{"formula": "orthorhombic CsLiCu2Br4(100) surface", "sg": "I222, #23", "case": "t_film = 9.8 Å", "xc": "HSE06", "calculated E_gap [eV]": 4.0}
{"formula": "ZrMo4", "sg": "I4/m", "case": "(100) surface, 10.7 Å film", "xc": "HSE06", "density of electronic states g(E) within roughly 0.2 eV on either side of the Fermi level [states/eV per atom]": 0.654}
{"formula": "VMoNi8", "sg": "P4/m", "xc": "PBEsol", "enthalpy of formation [eV per atom]": -0.1}
{"formula": "Mg3Sc4Hf", "sg": "P4/mmm", "xc": "PET-MAD-S 1.6 (machine-learned potential)", "Voigt–Reuss–Hill shear modulus [GPa]": 24.04, "isotropic Young's modulus in the Voigt–Reuss–Hill (VRH) scheme [GPa]": 62.53, "elastic constant C11 [GPa]": 92.15, "elastic constant C12 [GPa]": 13.55, "elastic constant C13 [GPa]": 48.00, "elastic constant C33 [GPa]": 69.93}
{"formula": "tetragonal ScAl4N5", "sg": "I-4m2, #119", "case": "neutral Sc monovacancy, relative to the pure elements, supercell of 50 atoms", "xc": "HSE06", "E_form [eV]": 9.0}
{"formula": "hexagonal Ru2CoNi", "sg": "P-6m2, #187", "case": "neutral Co monovacancy, relative to the pure elements, supercell of 36 atoms", "xc": "MACE-MPA-0 (machine-learned potential)", "E_form [eV]": 1.8}
{"formula": "orthorhombic Zn3Ga2Si3N8", "sg": "Cmm2, #35", "case": "neutral N monovacancy (next to 1 Ga, 1 Si and 2 Zn), relative to the pure elements, supercell of 32 atoms", "xc": "HSE06", "remark": "doubtful: it includes the strain energy of another functional's geometry", "E_form [eV]": 3.3}
{"formula": "hexagonal NpCl3(0001) surface", "sg": "P63/m, #176", "case": "t_film = 10.5 Å", "xc": "HSE06", "IP [eV]": 5.8}